With DFT (PBEsol), we obtain for ilmenite-type MnSnO3 [R-3] (at 12 GPa) (remark: doubtful: the gap is so narrow that the bands may be crossed or inverted) a theoretical smallest direct gap of 0.093 eV.